formula	space group	case	method	remark	result
Ba<sub>2</sub>SnS<sub>4</sub>	Ama2	(010) face, terminated by half a layer of Ba over S, from the bulk band edges	r2SCAN+rVV10	-	ionization potential 4.6 eV
AlVMoO7	Pnma	(010) surface, ending in 2 O over AlVMoO3	r²SCAN	-	surface energy 0.8 J/m²
CsSb<sub>2</sub>F<sub>7</sub>	C2/c	(010) face, terminated by 2 F over F, from the bulk band edges	HSE06	-	electron affinity 2.3 eV
Ag2HgSnTe2Se2	C2	(001)-oriented surface, terminated by half a layer of Hg, with Te beneath	r2SCAN+rVV10	-	surface energy 0.4 J/m²
SrMnSbF	P4/nmm	(101) surface, ending in Sb over MnF, from the bulk band edges	HSE06	-	electron affinity 3.5 eV
ordered ZnSe<sub>0.5</sub>S<sub>0.5</sub>	P3m1	H interstitial defect (H<sub>i</sub>), under the most favorable growth conditions for the defect	r2SCAN with HSE06 band edges	-	formation energy with Fermi level in mid gap 2.06 eV
Mo2FeB2	P4/mbm	neutral B vacancy, B-rich	r²SCAN	-	unrelaxed formation energy 1.77 eV; change of net moment 0.2 μB
BaMgBiF	P4/nmm	(100) surface, ending in BaMgBiF over BaMgBiF, from the bulk band edges	HSE06	-	ionization potential 3.7 eV
LaBiCu2O2S2	P4mm	S vacancy, site 1a at 0 0 0.51	DD-RSH-CAM	further charges may be stable	transition level above valence band (+2/0) 1.01 eV; transition level below conduction band (+2/0) 0.75 eV
Ti<sub>10</sub>Ga<sub>6</sub>C	P-31m	neutral vacancy on the Ti sublattice (V<sub>Ti</sub>), Wyckoff position 2d (1/3, 2/3, 0.5), Ti-rich conditions	r²SCAN	-	formation energy 2.2 eV
orthorhombic SnSe	Pnma	H interstitial defect (H<sub>i</sub>)	HSE06	further charges may be stable	transition level above valence band (+1/-1) 1.00 eV; transition level below conduction band (+1/-1) 0.04 eV
cubic Dy<sub>2</sub>O<sub>3</sub>	-	Fe interstitial defect (Fe<sub>i</sub>)	HSE06	4f levels left out	transition level above valence band (+3/+2) 1.36 eV; transition level below conduction band (+3/+2) 4.13 eV; transition level above valence band (+2/+1) 3.08 eV; transition level below conduction band (+2/+1) 2.40 eV; transition level above valence band (+1/0) 4.97 eV; transition level below conduction band (+1/0) 0.52 eV
K<sub>2</sub>CuAs	Cmcm	migration of the Cu interstitial, ion charge: 1, path: the easiest that leads in all three directions	r2SCAN+rVV10 on a learned potential's paths	-	migration barrier in all three directions 0.48 eV
BeGeN<sub>2</sub>	Pna2<sub>1</sub>	substitutional Cr on the Ge site (Cr<sub>Ge</sub>)	HSE06	-	transition level above valence band (-1/-2) 4.21 eV; transition level below conduction band (-1/-2) 0.82 eV
Sr<sub>3</sub>Ga<sub>3</sub>SbSi<sub>2</sub>O<sub>14</sub>	P321	vacancy on the Sb sublattice (V<sub>Sb</sub>)	r2SCAN with HSE06 band edges	-	unpaired electrons (charge +1) 2; unpaired electrons (charge 0) 1; unpaired electrons (charge -1) 0.00; unpaired electrons (charge -2) 1; unpaired electrons (charge -3) 0.00; unpaired electrons (charge -4) 1
AgNiSbS<sub>3</sub>	P2<sub>1</sub>2<sub>1</sub>2<sub>1</sub>	vacancy on the Ag sublattice (V<sub>Ag</sub>)	r2SCAN with HSE06 band edges	further charges may be stable	transition level above valence band (0/-1) 0.07 eV; transition level below conduction band (0/-1) 1.66 eV